First-principles data

CuZn2P2O8 (P-1), neutral O vacancy (site 3 of 4), 26-atom cell, from the pure elements by SevenNet-0 (machine-learned potential) -> formation enthalpy 3.83 eV
tetragonal BeCdSe2 (beryllium cadmium selenide) (I-42d), neutral beryllium vacancy, 32-site supercell, all Δμ = 0 relative to the elemental phases by r2SCAN -> formation enthalpy 3.93 eV
triclinic Ga5Al2Sb7 (gallium aluminum antimonide) (P1), neutral antimony vacancy (site 3 of 4), 28-site supercell, all Δμ = 0 relative to the elemental phases by HSE06 (remark: doubtful: it includes the strain energy of another functional's geometry) -> formation enthalpy 3.67 eV
CaHfO3 (Imma), neutral O vacancy (3-fold site), 30-atom cell, from the pure elements by MACE-MPA-0 (machine-learned potential) -> formation enthalpy 6.89 eV
TaW6Mo (Cmmm), neutral W vacancy (site 2 of 3), 32-atom cell, from the pure elements by r2SCAN+rVV10 -> formation enthalpy 3.91 eV
tetragonal intermetallic La2PtZn3Ga4 (P-4m2), neutral zinc vacancy (5-fold site), 40-site supercell, all Δμ = 0 relative to the elemental phases by PBEsol -> formation enthalpy 1.21 eV
monoclinic Zr10AlSnSb4 (zirconium aluminum tin antimonide) (C2), neutral antisite zirconium on the antimony sublattice, 32-site supercell, all Δμ = 0 relative to the elemental phases by HSE06 (remark: doubtful: it includes the strain energy of another functional's geometry) -> formation enthalpy 3.18 eV
cubic CdZnS2 (cadmium zinc sulfide) (F-43m), neutral native sulfur interstitial, 32-site supercell, all Δμ = 0 relative to the elemental phases by r2SCAN+D3(BJ) (remark: doubtful: it includes the strain energy of another functional's geometry) -> formation enthalpy 1.43 eV
rhombohedral In5Ga2P6As (R3m), neutral indium vacancy (site 1 of 5), 42-site supercell, all Δμ = 0 relative to the elemental phases by PBEsol -> formation enthalpy 3.97 eV
VPd3Au12 (P4/mmm), neutral V interstitial, 32-atom cell, from the pure elements by r2SCAN+D3(BJ) (remark: doubtful: it includes the strain energy of another functional's geometry) -> formation enthalpy 2.46 eV
tetragonal ZrPd9Sb2 (zirconium palladium antimonide) (P4/mmm), neutral palladium vacancy (site 3 of 4), 24-site supercell, all Δμ = 0 relative to the elemental phases by r2SCAN -> formation enthalpy 1.06 eV
cubic intermetallic Fe12PtPd3 (Im-3m), neutral antisite palladium on the iron sublattice, 32-site supercell, all Δμ = 0 relative to the elemental phases by r2SCAN -> formation enthalpy -0.36 eV
trigonal intermetallic Sc3Ir2NiSn3 (P31m), neutral antisite tin on the iridium sublattice, 27-site supercell, all Δμ = 0 relative to the elemental phases by BEEF-vdW (remark: doubtful: it includes the strain energy of another functional's geometry) -> formation enthalpy 2.23 eV
BaZnS2O8 (P-3), neutral O vacancy (4-fold site), 36-atom cell, from the pure elements by PBEsol -> formation enthalpy 3.00 eV
monoclinic HfTeSe4 (C2/m), neutral selenium vacancy (next to 2 Hf and 1 Te), 36-site supercell, all Δμ = 0 relative to the elemental phases by PBEsol (remark: doubtful: it includes the strain energy of another functional's geometry) -> formation enthalpy 1.77 eV
tetragonal Zr7TiN8 (zirconium titanium nitride) (P4/mmm), neutral boron interstitial defect, 32-site supercell, all Δμ = 0 relative to the elemental phases by PBEsol -> formation enthalpy 3.48 eV
hexagonal intermetallic Au2Bi3 (P6_3/mmc), neutral hydrogen interstitial defect, 30-atom simulation cell, Au-rich chemical potentials by r2SCAN -> formation enthalpy 0.83 eV
orthorhombic Sc7Ge2Te2 (Imm2), neutral native germanium interstitial, 33-site supercell, all Δμ = 0 relative to the elemental phases by vdW-DF3-opt2 (remark: doubtful: it includes the strain energy of another functional's geometry) -> formation enthalpy -0.37 eV
orthorhombic SnGe6Si (Amm2), neutral antisite germanium on the silicon sublattice, 32-site supercell, all Δμ = 0 relative to the elemental phases by HSE06 (remark: doubtful: it includes the strain energy of another functional's geometry) -> formation enthalpy -0.06 eV
YFeGe2 (R-3m), neutral Ge-on-Fe antisite, 32-atom cell, from the pure elements by PET-OMat-S (machine-learned potential) (remark: not the ground state) -> formation enthalpy 0.69 eV
tetragonal Ba2S (barium sulfide) (P4/nmm), neutral nitrogen interstitial defect, 24-atom simulation cell, Ba-rich chemical potentials by r2SCAN -> formation enthalpy -1.70 eV
monoclinic Ga5Al3N4P4 (Pm), neutral phosphorus vacancy (site 3 of 4), 32-site supercell, all Δμ = 0 relative to the elemental phases by PBEsol -> formation enthalpy 1.82 eV
cubic NiSb2 (nickel diantimonide) (Pa-3), neutral boron interstitial defect, 24-atom simulation cell, Ni-rich chemical potentials by PBEsol -> formation enthalpy 1.66 eV
monoclinic InCoTiS3 (indium cobalt titanium sulfide) (P2_1/m), neutral antisite indium on the cobalt sublattice, 36-site supercell, all Δμ = 0 relative to the elemental phases by r2SCAN -> formation enthalpy 1.07 eV
cubic intermetallic Ta3Rh (Pm-3n), neutral antisite tantalum on the rhodium sublattice, 32-atom simulation cell, Rh-rich chemical potentials by PBEsol -> formation enthalpy 1.84 eV
tetragonal intermetallic NbW5Mo2 (I4/mmm), neutral antisite molybdenum on the niobium sublattice, 32-site supercell, all Δμ = 0 relative to the elemental phases by r2SCAN -> formation enthalpy 0.21 eV
tetragonal NbAlC (niobium aluminum carbide) (P4/nmm), neutral carbon vacancy, 48-site supercell, all Δμ = 0 relative to the elemental phases by vdW-DF3-opt2 (remark: doubtful: it includes the strain energy of another functional's geometry) -> formation enthalpy 0.34 eV
In5GaP2As4 (P3m1), neutral Ga-on-In antisite (site 2 of 5), 36-atom cell, from the pure elements by MS-PBEl (remark: doubtful: it includes the strain energy of another functional's geometry) -> formation enthalpy -0.30 eV
cubic Li2PdSb (lithium palladium antimonide) (F-43m), neutral antimony vacancy, 32-site supercell, all Δμ = 0 relative to the elemental phases by PBEsol -> formation enthalpy 2.44 eV
cubic intermetallic Na3AuIn2 (Fd-3m), neutral antisite gold on the sodium sublattice, 24-site supercell, all Δμ = 0 relative to the elemental phases by LDA (remark: doubtful: it includes the strain energy of another functional's geometry) -> formation enthalpy 0.67 eV
Hf6NbC7 (R-3m), neutral C vacancy (site 1 of 4), 42-atom cell, from the pure elements by MACE-MPA-0 (machine-learned potential) -> formation enthalpy 0.77 eV
rhombohedral intermetallic BaCuZnAl (R3m), neutral copper vacancy, 32-site supercell, all Δμ = 0 relative to the elemental phases by MACE-MPA-0 (machine-learned potential) -> formation enthalpy 0.80 eV